{"formula": "L12 Ni₃Sn", "sg": "No. 221", "xc": "r²SCAN", "mean Bader charge (Ni) [e]": -0.19, "mean Bader charge (Sn) [e]": 0.58}